r2SCAN meta-GGA run on ordered Mg0.5Hg0.25Zn0.25S (I-42m) finished: density = 4.07 g/cm³, energy above competing phases = 29 meV/atom, cohesive energy = 3.26 eV/atom
r2SCAN meta-GGA run on Ti4Mn3Pt (Pmmm), (112) surface finished: work function = 4.34 eV